First-principles data

With Stillinger-Weber (force field), we obtain for Cd2Zn2Se3Te (C2, No. 5) (remark: without LO-TO splitting) an ω_max(Γ) of 313 cm^-1.
With SevenNet-0 (machine-learned potential), we obtain for Zr2PdNi3In2 (P-4m2, No. 115) (remark: doubtful: it relaxed to a cell whose proportions differ from the given one's by over 8%; without LO-TO splitting) an ω_max(Γ) of 196 cm^-1.
Calculations on Sr3MgZr4O12 (P-42m, No. 111) with rigid-ion Morse (force field) (remark: without LO-TO splitting) yield an ω_max(Γ) of 957 cm^-1.
Calculations on GaAl5P4As2 (Cm, No. 8) with GFN1-xTB (tight binding) (remark: without LO-TO splitting) yield an ω_max(Γ) of 405 cm^-1.
Calculations on CoAg5 (Cmmm, No. 65) with SevenNet-l3i5 (machine-learned potential) (remark: not the ground state; without LO-TO splitting) yield an ω_max(Γ) of 174 cm^-1.
Calculations on NaLiV2S4 (P-3m1, No. 164) with PET-OMAD-S (machine-learned potential) (remark: without LO-TO splitting) yield an ω_max(Γ) of 451 cm^-1.
With MACE-MPA-0 (machine-learned potential), we obtain for B5N4P (I-4m2) (remark: doubtful: it relaxed to a cell whose proportions differ from the given one's by over 8%; without LO-TO splitting) an ω_max(Γ) of 1039 cm^-1.
Calculations on Au8Li (I4/mmm, No. 139) with DFT-LDA (remark: without LO-TO splitting) yield an ω_max(Γ) of 347 cm^-1.
With EAM (force field), we obtain for PdPtTi2 (Pm) (remark: doubtful; without LO-TO splitting) an ω_max(Γ) of 260 cm^-1.
With MACE-MPA-0 (machine-learned potential), we obtain for CuInHf2O6 (R3, No. 146) (remark: without LO-TO splitting) an ω_max(Γ) of 615 cm^-1.
Calculations on K2ZrTaS6 (Fm-3m, No. 225) with MACE-MPA-0 (machine-learned potential) (remark: without LO-TO splitting) yield an ω_max(Γ) of 419 cm^-1.
With MACE-MPA-0 (machine-learned potential), we obtain for MnFe2MgN (P4/mmm, No. 123) (remark: without LO-TO splitting) an ω_max(Γ) of 503 cm^-1.